## clean Si(001)-2×1, band of the Si-H stretch of SiH bonded to three Si (one mode per cell) at the reacting site after the step Ge2H6(g) → Ge2H5* + H* (at neighbouring atoms of two dimers in one row (bare Si and bare Ge)), 2.4 nm² cell
PBEsol results
remark: not checked against measurements; the product may have lower forms
IIR per cell (E ⊥ surface): 13 km/mol

## α-quartz SiO₂(101̄0) slab with vicinal silanols at 7.6 per nm², band of the O-H stretch of hydrogen-bonded OH bonded to Si (the higher in wavenumber of 2 such; one mode per cell) at the reacting site after the step O-H* + HfCl4 → O-HfCl3* + HCl, computational cell 1.3 nm² in area
PBEsol results
remark: not checked against measurements; the product may have lower forms; rough, from few k-points
absolute IR intensity A per cell (E ∥ surface, both directions summed): 1900 km/mol

## InGaZnO₄ (amorphous, surface OH: 6.9 nm⁻²), band of the symmetric Si-Cl stretch of Cl bonded to Si (mixed with the skeletal bend at Si bonded to Cl, two O and Si; one mode per cell) at the reacting site after the step O-H* + O-Si(SiCl3)Cl2* → (O)2Si(SiCl3)Cl* + HCl (earlier: Si2Cl6 binds at O-H and loses Cl as HCl; SiCl3 = trichlorosilyl), computational cell 1.2 nm² in area
PBEsol results
remark: not checked against measurements; one small patch, and a learned potential made the glass; another conformer than in r2SCAN+rVV10; a dipole slope is far from the other methods'; the product may have lower forms; less sure, as it couples to atoms that were held; rough, from few k-points
absolute IR intensity A per cell (E ∥ surface, both directions summed): 58 km/mol

## NH₂/NH-terminated β-Si₃N₄(0001) (6.0 NH₂ nm⁻², 6.0 NH nm⁻²), band of the symmetric C-H stretch of CH3 bonded to N (mixed with the C-H stretch of CH2 bonded to C and N; one mode per cell) at the reacting site before the step N-Hf(NH2)(NEtMe)2* + NH3 → N-Hf(NH2)2(NEtMe)* + HNEtMe (earlier: Hf(NEtMe)4 binds at N-H and loses NEtMe as HNEtMe, then NH3 replaces the grafted group's NEtMe with NH2, releasing HNEtMe), computational cell 1.5 nm² in area
r²SCAN+rVV10 results
remark: not checked against measurements
IIR per cell (E ⊥ surface): 110 km/mol